{"compound": "HfSiC2", "space_group": "P3m1", "method": "PET-OMat-S (machine-learned potential)", "bulk elastic modulus [GPa]": 162}
{"compound": "rutile rhodium dioxide", "system": "constrained to the RuO2 lattice", "method": "PBEsol", "avg. NN distance rNN [angstrom]": 1.941, "average of the 6 shortest interatomic distances from the Rh site [angstrom]": 1.959}
{"compound": "tetragonal Pb2HfTiO6", "space_group": "I4mm", "system": "at a pressure of 2.5 GPa", "method": "rev-vdW-DF2", "remark": "doubtful", "electron effective mass m* [m_0]": 0.84}
{"compound": "orthorhombic Ge2BiIn3Se8", "space_group": "C222", "method": "LDA", "formation enthalpy [eV/atom]": -0.3}
{"compound": "tetragonal Sr2HfRuO6", "space_group": "P4/mbm", "system": "(001) biaxial strain, ε = +1%", "method": "r²SCAN", "relative change in the (001) interplanar spacing [%]": -0.562}
{"compound": "tetragonal CSi7", "space_group": "P-4m2", "method": "GFN1-xTB (tight binding)", "single-crystal elastic constant C33 [GPa]": 154.3, "single-crystal elastic constant C44 [GPa]": 67.29, "Hill-averaged Poisson ratio": 0.283, "theoretical Vickers hardness (Hv, empirical model) [GPa]": 8.214, "vL (polycrystal) [km s⁻¹]": 8.833, "polycrystalline shear wave velocity [km s⁻¹]": 4.863}
{"compound": "rhombohedral Ag2SiTeO6", "space_group": "R3", "system": "(0001) biaxial strain, ε = +1.2%", "method": "LDA", "V/N [Å³ per atom]": 12}
{"compound": "Ca2LuNi3O7", "space_group": "Pmmm", "method": "r²SCAN", "largest single-site spin moment (m_max) [μ_B]": 1.380}
{"compound": "rhombohedral PbMg3S4", "space_group": "R3m", "system": "at a pressure of 4 GPa", "method": "PBE", "electron effective mass m* [m_0]": 0.77}
{"compound": "orthorhombic sodium lanthanum titanate (NaLaTi2O6)", "space_group": "Imm2", "method": "LAK", "remark": "doubtful: it includes the strain energy of another functional's geometry", "total energy with respect to the P4/mmm structure [meV per atom]": 5.58}
{"compound": "rhombohedral Bi2Sb2S3Se3", "space_group": "R3m", "system": "+1% uniaxial deformation along [1-100]", "method": "revPBE+D3", "remark": "doubtful: the gap is so narrow that the bands may be inverted", "electron effective mass m* [m_0]": 0.20}
{"compound": "rhombohedral EuCo12B6", "space_group": "R-3m", "method": "PBE+U", "total magnetic moment per atom [Bohr magnetons per atom]": 0.0}
{"compound": "rhombohedral scandium aluminate (ScAlO3)", "space_group": "R32", "method": "PBEsol", "formation enthalpy [eV/atom]": -3.3}
{"compound": "orthorhombic Mn3Ru3In2C2", "space_group": "Pmmm", "method": "MACE-MPA-0 (machine-learned potential)", "remark": "not the ground state", "formation enthalpy [eV/atom]": 0.0}
{"compound": "Ge2SSe", "space_group": "P21/m", "method": "LDA", "hole effective mass mh* harmonically averaged over directions [m_0]": 0.353}
{"compound": "germanium selenide (GeSe)", "system": "atomically thin sheet, +1.5% in-plane biaxial strain", "method": "PBEsol", "frequency of the lowest Γ-point optical mode (negative values denote imaginary frequencies) [cm⁻¹]": 70.77}
{"compound": "monoclinic AgInCuSn", "space_group": "Pm", "system": "(001) biaxial strain, ε = +1.2%", "method": "LDA", "DOS near EF (about ±0.2 eV) [states/eV per atom]": 0.335, "strain energy [meV per atom]": 1.488, "mean biaxial stress (tension positive) [GPa]": 1.111}
{"compound": "tetragonal tungsten trisulfide (WS3)", "space_group": "P-421m", "system": "at a pressure of 2 GPa", "method": "PBE+D3(BJ)", "V/N [Å³ per atom]": 26}
{"compound": "hexagonal CdGeAs4P2", "space_group": "P-6m2", "system": "at a pressure of 6 GPa", "method": "PBEsol", "V/N [Å³ per atom]": 17}
{"compound": "orthorhombic ZrSi2O6", "space_group": "C222", "method": "mBJ", "calculated VBM–CBM gap [eV]": 6.6}
{"compound": "tetragonal strontium molybdate", "system": "+3% uniaxial deformation along [001]", "method": "PET-MAD-S 1.6 (machine-learned potential)", "strain energy [meV per atom]": 3.087, "tension-positive uniaxial stress [GPa]": 2.287}
{"compound": "trigonal ordered Sn0.5Ge0.5Se2", "space_group": "P-3m1", "method": "LDA", "remark": "doubtful: it relaxed to a cell whose proportions differ from the given one's by over 8%", "bulk elastic modulus [GPa]": 50}
{"compound": "orthorhombic Li4TeSeO8", "space_group": "Amm2", "system": "ε_biax = +3% in the (001) plane, all other strains zero", "method": "MACE-MPA-0+D3(BJ) (machine-learned potential)", "strain energy [meV per atom]": 7.436, "mean biaxial stress (tension positive) [GPa]": 3.153}
{"compound": "hexagonal vanadium monoselenide (VSe)", "space_group": "P63/mmc", "system": "constrained to the NiSe lattice", "method": "PBEsol", "DOS near EF (about ±0.2 eV) [states/eV per atom]": 1.064, "DOS spin polarization near EF [%]": 4.92, "largest single-site spin moment (m_max) [μ_B]": 0.989}
{"compound": "Hf3FeNi6", "space_group": "P-1", "method": "PBE", "lattice parameter a [angstrom]": 6.518, "b-axis lattice constant [angstrom]": 6.579, "lattice parameter c [angstrom]": 7.575}
{"compound": "hexagonal SbVSe4", "space_group": "P-6m2", "system": "(0001)-layered antiferromagnetic order", "method": "LDA", "total magnetic moment per atom [Bohr magnetons per atom]": 0.0}
{"compound": "orthorhombic NbV", "space_group": "Cmmm", "method": "vdW-DF-cx", "V/N [Å³ per atom]": 15}
{"compound": "trigonal VSnSe4", "space_group": "P-3m1", "system": "(10-10)-layered antiferromagnetic order", "method": "PBE+D3(BJ)", "DOS near EF (about ±0.4 eV) [states/eV per atom]": 0.576, "largest single-site spin moment (m_max) [μ_B]": 1.140, "relative energy vs. FM start [meV per V atom]": 67.42}
{"compound": "rhombohedral ordered AlP0.6As0.4", "space_group": "R3m", "method": "PBE", "electron effective mass m* [m_0]": 0.33}
{"compound": "trigonal Ti3CN2", "space_group": "P-3m1", "system": "+4.5% [0001]/[11-20] shear strain", "method": "PBE", "avg. NN distance rNN [angstrom]": 2.093, "min. C–1NN distance [angstrom]": 2.104, "d_max from C to its first coordination shell [angstrom]": 2.160}
{"compound": "orthorhombic PbSi3C2Ge2", "space_group": "Pmm2", "method": "PW91", "calculated VBM–CBM gap [eV]": 0.0}
{"compound": "2H-gallium phosphide", "system": "+1.6% uniaxial deformation along [11-20]", "method": "PBEsol", "remark": "doubtful", "electron effective mass m* [m_0]": 0.17, "measured": "unstrained GaP (zincblende, F-43m): electron mass = 0.35 m_e"}